Calculated properties

Within ωB97M-V/SMD//B3LYP-D4 with no outer waters, the aqueous conversion of [Ce(C4H5O6)(H2O)6]²⁺ (square antiprismatic, doublet, ligand bound by 1 alcohol OH and 1 carboxyl O, protonated at alcohol O, carboxyl O and coordinated alcohol O) to [Ce(C4H5O6)(H2O)6]²⁺ (capped square antiprismatic, doublet, ligand bound by 2 alcohol OH and 1 carboxyl O, protonated at carboxyl O and coordinated alcohol O ×2) (ligand, in any protonation state: L-tartrate) (remark: not checked against measurements) is found to have a standard Gibbs free energy change at 25 °C of 2.0 kJ/mol.

Within DFT-r2SCAN, V_O–F complex near the a-HfO2/a-InGa3Zn2O8 interface (2.0 Å into the amorphous HfO2 from interface 1) (remark: one site in one model; includes a wider rearrangement of the stack; a lower state of another sort isn't counted; a lower structure may be missing; not checked against measurements) is found to have a binding energy relative to interstitial F 4.0 Å into amorphous HfO2, bound positive, Fermi level at the amorphous InGa3Zn2O8 valence band edge of 0.46 eV.

Within HISS, the N(As)-H(i) complex in zinc blende GaAs (space group F-43m) (net spin 1 μB at charge 0 and 0 μB at charge -1, in a metastable form at charge 0) (remark: one vibration describes it poorly; from an extrapolated curve; such values missed their lab check) is found to have a Huang-Rhys parameter for charge state 0, from the relaxed geometry of charge state -1 of 64.

TaCl5* → TaCl4* + Cl* over Si-terminated TaSi2(10-12) in the presence of 3.9 N(CH3)2 per nm² (1.53 nm² cell) was studied in harmonic transition-state theory on RPBE//rev-vdW-DF2 (remark: the layer rearranges into a higher form than its reference, and a lower one may exist; the barrier may be far too high, as the top wasn't joined to the reactant; no saddle, as the path falls straight to the products; may be too fast, as any rise to the separated fragments isn't counted; the reactant is unbound in this method, so this means little), where its log10(kf/s⁻¹) at 200 °C equals -25.4, its log10(kf/s⁻¹) at 300 °C equals -19.0 and its log10(kf/s⁻¹) at 400 °C equals -14.5.

The band of the antisymmetric Al-O stretch of OH bonded to three Al (mixed with the bend of OH bonded to Al; motion of the slab's own bonds; 9 modes per cell) on hydroxylated α-Al2O3(0001) with terminal and bridging OH densities of 5.1 and 5.1 nm⁻² (1.4 nm² cell) was studied in rev-vdW-DF2, where its mean internuclear distance r of the bonds taking part in the stretch equals 1.855 Å.

HCl-induced splitting of Zn(OH)(H2O)2-SeH (ZnSe model cluster) at its Zn–Se bond under aqueous conditions (3 further explicit waters, etchant at 1 mol/L, its parts already together, a path on which the metal first binds the new group) was studied in r2SCAN-D4/SMD//B3LYP-D4 (remark: this method missed its lab check; the metal has fewer neighbors than in many solids, so may react far more easily than its film; the metal may hold too few waters; ωB97M-V's barriers on metals are below measured ones), where its largest free energy barrier at 25 °C measured from the reactants or any preceding minimum equals 55.7 kJ/mol and its log10 of the pseudo-first-order Eyring rate constant per bond in s⁻¹ at 25 °C and 1 mol/L preassociated etchant equals 3.0.

MoO2F2 adsorbed on Mo(110) precovered with 14.3 Al per nm² (1.12 nm² cell) was studied in optB88-vdW//rev-vdW-DF2 (remark: the same calculation in rev-vdW-DF2 missed its lab check on clean surfaces; an adsorbed state may be short-lived; it may split as it lands), where its adsorption energy E_ads (negative = bound) equals -3.51 eV and its change in E_ads with respect to the pristine surface (positive = less strongly bound) equals 0.57 eV.

Within r2SCAN+rVV10, the band of the O-H stretch of weakly hydrogen-bonded OH bonded to Si (the higher in wavenumber of 2 such; 3 modes per cell) at the reacting site before the step O-H* + SiPh(OMe)3 → O-SiPh(OMe)2* + MeOH on α-cristobalite SiO2(101) with 4.9 single silanols per nm² (1.6 nm² cell) (remark: such values missed their lab check in r2SCAN+rVV10) is found to have an intensity-weighted mean harmonic frequency of 3772 1/cm and a harmonic band position after H → D exchange of 2747 1/cm.

Within HSE06 on r2SCAN geometries, R3m InGaZnO4 with 11.1% of the In atoms replaced by P (1.4×10²¹ cm⁻³) (crystal with Ga and Zn in separate layers, periodic array of neutral dopants, at the undoped r2SCAN lattice, site symmetry m, no spin-orbit coupling) (remark: not checked against measurements; another form is close in energy, and other methods may prefer it) is found to have a theoretical band center of the P s-derived in-gap state above the valence band edge of 1.53 eV, a theoretical bottom of the P s in-gap level, above E_VBM of 1.51 eV, a theoretical upper band edge of the P s-derived gap state, measured from the VBM of 1.57 eV, a filling of the P s level in the gap of 100 % and a P character of the P s-like in-gap state of 36 %.

Within PBEsol on HSE06 geometries, the N(O)-Si(Y) complex in bixbyite Y2O3 (charge +3, spin 1/2, on the Y site with 6 O at a mean 2.28 Å, about C1 symmetry, nucleus: N with 1 O at 1.38 Å, 1 Si at 1.81 Å and 1 Y at 2.48 Å, part of the defect and with the most spin) is found to have a ¹⁴N isotropic hyperfine coupling constant of 21.0 MHz, a dipolar hyperfine coupling T of ¹⁴N (A∥ = A_iso + 2T) of 34.5 MHz, an e²Qq/h (¹⁴N) of -4.99 MHz and a spin density integrated over the atom's Voronoi cell of 0.671 electrons.

Within r2SCAN+rVV10, polar orthorhombic (Pca21) ZrO2 with N on 1.56% of the anion sites and F on 1.56% of the anion sites (stress-free, Zr32O62NF cell, uniform polarization reversal with the polar and spacer layers swapping roles) (remark: this method missed its lab check; real films switch at far lower fields) is found to have a theoretical intrinsic coercivity from the steepest slope of the polarization-reversal path, forward of 11.1 MV/cm and an Ec,int from the path's maximum slope, backward direction of 8.1 MV/cm.

AlH3(N(CH3)3)* on Al/Co-terminated CoAl(110) precovered with 6.6 CO nm⁻² (0.91 nm² cell) was studied in r2SCAN+rVV10//rev-vdW-DF2 (remark: the same calculation in rev-vdW-DF2 missed its lab check on clean surfaces; it may split as it lands; the slab's lower magnetic state isn't used), where its change in E_ads with respect to the pristine surface (positive = less strongly bound) equals 0.37 eV.

Within r2SCAN with HSE06 band edges, Sn(Ba) in rhombohedral BaTiO3 (in the growth that favours it most, with chemical potentials relative to the elements of 0 eV for Sn and -4.09 eV for Ba) (remark: not checked against measurements) is found to have a formation energy in the +2 charge state with the Fermi level at the valence band maximum of -2.58 eV, a formation energy in the +1 charge state with the Fermi level at the valence band maximum of -0.81 eV, a formation energy in the 0 charge state with the Fermi level at the valence band maximum of 0.88 eV and a formation energy for EF in the middle of the band gap of 0.88 eV.

A Zn atom (bonded to 4 O; 3.18 Å from the defect) at interstitial H (charge +1; as a hydroxyl; nearest metals Zn at 2.3 Å, Zn at 2.5 Å, Ga at 2.6 Å, Zn at 2.8 Å and Ga at 2.9 Å) in amorphous Ga-Zn oxide (Ga:Zn = 1:2) was studied in LAK on r2SCAN geometries (remark: such values missed their lab check; a learned potential made the glass; includes a lasting rearrangement of the glass), where its ⁶⁷Zn quadrupole coupling C_Q (eQV_zz/h) equals 23.8 MHz.

K(In) in indium aluminum phosphide (InAl3P4) (space group P-43m) (an ordered alloy) was studied in DD-RSH-CAM, where its (-/2-) double acceptor level above the valence band equals 1.52 eV and its (-/2-) double acceptor level below the conduction band equals 1.03 eV.

the reaction MoOBr* → MoBr* + O* on Si-terminated Mo3Si(110) precovered with 8.9 O per nm² (1.35 nm² cell) was studied in RPBE//rev-vdW-DF2 (remark: the surface itself rearranges; the layer has a lower arrangement that the search missed; the layer rearranges into a higher form than its reference, and a lower one may exist), where its activation barrier relative to the adsorbed reactant equals 0.70 eV.